DFT results

Ti6CoPt in I4/mmm, biaxially strained by +1% in the (001) plane / r2SCAN / out-of-plane strain ε_⊥ for the (001) orientation -1.166 %
WTiO4 in I41md, biaxially strained by +2.4% in the (001) plane / r2SCAN / out-of-plane strain ε_⊥ for the (001) orientation -2.475 %
CuAl8 in I4/mmm, biaxially strained by +1% in the (001) plane / r2SCAN / out-of-plane strain ε_⊥ for the (001) orientation -0.517 %
Rb2TiWN4 in I-4, biaxially strained by +1% in the (001) plane / HSE06 / out-of-plane strain ε_⊥ for the (001) orientation -0.906 %
Cs2NiBrCl5 in I4mm, biaxially strained by +1.2% in the (001) plane / HSE06 / out-of-plane strain ε_⊥ for the (001) orientation -0.940 %
CrRh2Pb in I4/mmm, biaxially strained by -1% in the (001) plane / r2SCAN / out-of-plane strain ε_⊥ for the (001) orientation 1.127 %
NiCuAl2 in P4/mmm, biaxially strained by +2% in the (001) plane / r2SCAN / out-of-plane strain ε_⊥ for the (001) orientation -2.196 %
PtS in P42/mmc, -0.75% biaxial strain in the (001) plane / r2SCAN / out-of-plane strain ε_⊥ for the (001) orientation 0.601 %
RaCrS2 in P4/nmm, biaxially strained by +3% in the (001) plane / PBEsol / out-of-plane strain ε_⊥ for the (001) orientation -1.006 %
Ba3CaAg4Se2Te2F4 in I4mm, biaxially strained by +0.8% in the (001) plane / HSE06 / out-of-plane strain ε_⊥ for the (001) orientation -1.066 %
Ni7AlGe2 in I4/mmm, biaxially strained by -0.75% in the (001) plane / r2SCAN / out-of-plane strain ε_⊥ for the (001) orientation 1.071 %
Co2Pt2PdNi in P4mm, -1.5% biaxial strain in the (001) plane / PBEsol / out-of-plane strain ε_⊥ for the (001) orientation 1.703 %